Simulation summary

HSE06@PBE gives anticotunnite rubidium sulfide a calculated smallest direct gap of 3.114 eV.

revPBE predicts that TiNbGe2Si2 in F222 has a density of states within about 0.2 eV of the Fermi level of 0.273 states/eV per atom.

PBE predicts that gallium(III) selenide (Ga₂Se₃) in R3̄c, rhombohedral has a density of states at the Fermi level of 0.015 states/eV per atom.

PBEsol gives TaNb₃P₄ in C2, monoclinic (ε_biax = +3% in the (001) plane, all other strains zero) a lowest optical phonon at the zone centre (negative if imaginary) of 133.7 cm⁻¹.

PET-MAD-S 1.6 (machine-learned potential) gives PtSe in P4₂/m, tetragonal a volume of 19.9 Å³/atom.

PBE+D3(BJ) predicts that Mo4SeS7 in Cm (remark: doubtful) has a mean electron mass of 0.58 m_e.

PBEsol predicts that a two-dimensional crystal of hafnium disulfide (HfS₂) has a hole mass (harmonic mean over directions) of 0.238 m_e.

MACE-MPA-0 (machine-learned potential) gives Cu₂CN₂ in I4/mmm, tetragonal (ε_biax = -2.25% in the (100) plane, all other strains zero) (remark: without LO-TO splitting) a top optical phonon of 1977 cm-1.